Calculated properties

When Mg2SiSe4 (space group Fd-3m, cubic) is calculated with r²SCAN+D3(BJ) (remark: doubtful), the mean clamped-ion dielectric constant is 7.011 and the polarization-averaged long-wavelength refractive index is 2.648. We ran DFT (PBEsol) on AuSiAs (space group R3m, rhombohedral) (-3% uniaxial strain parallel to [11-20]) (remark: doubtful: the gap is so narrow that the bands may be crossed or inverted) and found that its calculated VBM–CBM gap is 0.08 eV.